Computed values

At the PBE level, ordered In0.5Ga1.5O3 (Cm, no. 8) (biaxially strained by +0.5% in the (001) plane) shows a maximum first-shell bond length around gallium of 2.153 Å and a (001) out-of-plane strain of -0.305 %. According to PBEsol, Ga3AlN4 (Pm) (-2.25% biaxial strain in the (001) plane) has a maximum first-shell bond length around gallium of 1.949 Å and a (001) out-of-plane strain of 1.526 %. At the PBE level, LaNiGa2 (Cmmm, no. 65) (+2.4% axial strain in the [010] direction) shows a maximum first-shell bond length around gallium of 2.594 Å and a mean transverse normal strain of -0.650 %. At the PBEsol level, Ga3V3N8 (Pm) (+3% uniaxial strain along [001]) shows a maximum first-shell bond length around gallium of 1.996 Å and a mean transverse normal strain of -0.945 %. According to PBE, ordered Ga0.875Al0.125As (Cm, no. 8) (biaxially strained by +1% in the (100) plane) has a maximum first-shell bond length around gallium of 2.516 Å and a (100) out-of-plane strain of -0.455 %. According to PBE, Zn2GaAl3O8 (Cm) (-2% uniaxial strain along [001]) has a maximum first-shell bond length around gallium of 2.081 Å and a mean transverse normal strain of 0.731 %. At the PBEsol level, ScInGaN3 (Imm2, no. 44) shows a maximum first-shell bond length around gallium of 1.990 Å. At the PBEsol level, ordered Ga1.5Al0.5O3 (Cm, no. 8) (+1.2% axial strain in the [100] direction) shows a maximum first-shell bond length around gallium of 2.067 Å and a mean transverse normal strain of -0.363 %. According to PBE, beta-GaAlO3 (C2/m) (+3% uniaxial strain along [010]) has a maximum first-shell bond length around gallium of 2.138 Å and a mean transverse normal strain of -0.823 %. At the PBEsol level, ordered In0.5Ga0.5AlO3 (Cm, no. 8) (biaxially strained by -3% in the (010) plane) shows a maximum first-shell bond length around gallium of 1.843 Å and a (010) out-of-plane strain of 2.022 %. According to PBE, ordered Ga0.5Al0.5N (Pmn21, no. 31) has a maximum first-shell bond length around gallium of 1.979 Å. At the PBEsol level, Ga2Al5As7 (C2, no. 5) (biaxially strained by -1.5% in the (100) plane) shows a maximum first-shell bond length around gallium of 2.458 Å and a (100) out-of-plane strain of 1.374 %. At the PBEsol level, Ga2AlN3 (Cm, no. 8) (biaxially strained by -0.75% in the (001) plane) shows a maximum first-shell bond length around gallium of 1.959 Å and a (001) out-of-plane strain of 0.566 %. At the PBEsol level, GaAl2B3N6 (Cm, no. 8) (-1.5% axial strain in the [100] direction) shows a maximum first-shell bond length around gallium of 1.884 Å and a mean transverse normal strain of 0.325 %. According to PBE, Zr3Ta3Ga4 (Amm2, no. 38) (biaxially strained by -1.6% in the (001) plane) has a maximum first-shell bond length around gallium of 2.907 Å and a (001) out-of-plane strain of 1.132 %. At the PBEsol level, ordered Ga0.2Al0.8P (Imm2, no. 44) shows a maximum first-shell bond length around gallium of 2.363 Å. At the r²SCAN level, InGa3Al2N6 (Cm, no. 8) (biaxially strained by +1% in the (001) plane) shows a maximum first-shell bond length around gallium of 2.015 Å and a (001) out-of-plane strain of -0.559 %. At the PBE level, Mn3Ga (P21/m) (+0.5% biaxial strain in the (010) plane) shows a maximum first-shell bond length around gallium of 2.675 Å and a (010) out-of-plane strain of -0.216 %. According to PBEsol, ordered In0.5Ga0.5P (Cm, no. 8) (under 2 GPa pressure) has a maximum first-shell bond length around gallium of 2.367 Å and a (V − V0)/V0 of -2.490 %. At the PBEsol level, Sc2InGaAl2N6 (C2, no. 5) (under 16 GPa pressure) shows a maximum first-shell bond length around gallium of 2.227 Å and a (V − V0)/V0 of -6.267 %. At the PBEsol level, GaAl2N3 (Cmc21, no. 36) (biaxially strained by -1.6% in the (001) plane) shows a maximum first-shell bond length around gallium of 1.946 Å and a (001) out-of-plane strain of 0.849 %. At the PBE level, ordered In0.5Ga0.5Te (I222, no. 23) (biaxially strained by -2% in the (010) plane) shows a maximum first-shell bond length around gallium of 3.578 Å and a (010) out-of-plane strain of 1.675 %. At the PBEsol level, ordered Sc0.125Ga0.125Al0.75N (C2/m, no. 12) (biaxially strained by +0.75% in the (100) plane) shows a maximum first-shell bond length around gallium of 2.113 Å and a (100) out-of-plane strain of -0.571 %. At the PBE level, ScAlGa6O12 (P1, no. 1) (biaxially strained by +1.5% in the (001) plane) shows a maximum first-shell bond length around gallium of 2.370 Å and a (001) out-of-plane strain of -1.019 %.